DFT results

ferroelectric orthorhombic HfO2, Y-F pair (Y_Hf–F_O), charge -1, spin 1/2, on the O site with 3 Hf at a mean 2.10 Å, about C1 symmetry, nucleus: Hf with 6 O at 2.07 to 2.40 Å and 1 F at 2.16 Å, with the most spin by r2SCAN on HSE06 geometries (remark: hardly checked against measurements for such a metal; this charge is never the stable one; the electron may be partly the host's own; the orbital term is left out, and may be large; the isotropic part lacks core polarization) => isotropic ¹⁷⁷Hf hyperfine coupling a -4.01 MHz, axial ¹⁷⁷Hf hyperfine coupling b (A∥ = a + 2b) 5.63 MHz